Formula	Case	Theory	Remark	²H quadrupole coupling constant C_Q [MHz]	EFG asymmetry parameter η
amorphous InGaZnO4 (cooled at 3 K/ps)	H atom (neighbours Ga at 1.70 Å (which has 3 O), Zn at 1.79 Å (3 O), In at 2.41 Å (5 O); nearest O at 2.76 and 2.84 Å) at an O vacancy holding one H (charge +1; as H on metal; the missing O was bonded to 1 In, 1 Ga and 1 Zn; nearest metals Ga at 1.9 Å, Zn at 1.9 Å, In at 2.2 Å, Ga at 3.5 Å and Ga at 3.5 Å)	DFT (r2SCAN)	such values missed their lab check, which had only other elements; a learned potential made the glass	0.056	0.58
amorphous Ga-Zn oxide (Ga:Zn = 5:1)	H atom (neighbours Ga at 1.66 Å (which has 3 O), Ga at 1.73 Å (3 O); nearest O at 2.72 and 2.73 Å) at an O vacancy holding one H (charge +1; as H on metal; the missing O was bonded to 3 Ga; nearest metals Ga at 1.6 Å, Ga at 1.9 Å, Ga at 3.0 Å, Ga at 3.2 Å and Ga at 3.6 Å)	HSE06 on r2SCAN geometries	such values missed their lab check, which had only other elements; a learned potential made the glass; includes a lasting rearrangement of the glass	0.100	0.11